DFT results

formula; symmetry; method; theoretical lowest direct band-gap energy E_dir [eV]
RbK2H3 (rubidium potassium hydride); Immm, no. 71; r2SCAN+D4; 3.215